crystal & symmetry & case & lab value & method & result \\
\hline
SbSe$_{2}$Tl & Pm, #6 & - & - & r2SCAN+rVV10 & net magnetization 0.0 Bohr magnetons per atom \\
CeB5 & P4/mmm & - & - & PBE & formation energy per atom -0.3 eV atom⁻¹ \\
CoMnS$_{2}$ & R$\bar{3}$m, #166 & - & - & HSE06 & theoretical minimum direct band gap 2.31 eV \\
MnO$_{6}$Pb$_{2}$Ti & I4mm, #107 & - & - & r2SCAN & volume 12 Å³/atom \\
IrLi$_{2}$Pb & F$\bar{4}$3m, #216 & - & - & r2SCAN & net magnetization 0.0 Bohr magnetons per atom \\
Na6VH8 & Fm-3m & - & - & r2SCAN & largest local moment 1.84 μ_B; net magnetization 0.00 T; lowest energy among non-FM spin configurations, referenced to FM -5 meV per magnetic atom \\
AlGaS$_{3}$ & Cc, #9 & - & - & r2SCAN & volume 22 Å³/atom \\
Ca$_{2}$GeIr$_{2}$ & Immm, #71 & - & - & PBE & density 8.56 g cm⁻³; E$_{hull}$ (compound itself excluded from the hull) 62 meV per atom; E$_{coh}$ per atom 5.01 eV atom⁻¹; density of states at the Fermi level 0.58 per eV per atom \\
BiLiO$_{2}$ & C2/c, #15 & - & - & HSE06 & theoretical E$_{g}$ 3.6 eV \\
YTi3Pt & P4/nmm & - & - & optB86b-vdW & volume 19 Å³/atom \\
CaMn2As2 & I4/mmm & - & - & r2SCAN & net magnetization 0.0 Bohr magnetons per atom \\
ottemannite tin sesquisulfide & - & start: r²SCAN & - & G0W0@r2SCAN & lowest direct r2SCAN+G0W0 bandgap 1.56 eV; E$_{g}$,dir − E$_{g}$ (G0W0 on r2SCAN) 0.10 eV \\
alpha-quartz GeO2 & P3121 & no spin & GeO2 (hexagonal, P3121): density 4.25 g/cm³ (298 K), cohesive energy 4.9094 eV per atom (0 K) & r2SCAN & density 4.26 g cm⁻³; E$_{coh}$ per atom 4.95 eV atom⁻¹ \\
Ga$_{2}$LaRh$_{2}$Tc & Cmmm, #65 & - & - & r2SCAN & largest local moment 1.16 μ_B; net magnetization 0.15 T; Fermi-level spin polarization magnitude 12 %; lowest energy among non-FM spin configurations, referenced to FM 9.7 meV per magnetic atom \\
Rb2KTlF6 & Fm-3m & - & - & HSE06 & theoretical minimum direct band gap 6.02 eV \\
GeSbSe$_{3}$ & R$\bar{3}$, #148 & - & - & rev-vdW-DF2 & volume 27 Å³/atom \\